Simulation summary

hexagonal Al₂ZnB₆ [P6/mmm, hexagonal], P6/mmm order with 42% unlike pairs
functional: HSE06 hybrid DFT
remark: doubtful: it includes the strain energy of another functional's geometry
energy per atom referenced to the P6/mmm-ordered phase with 50% unlike pairs: -3.969 meV atom⁻¹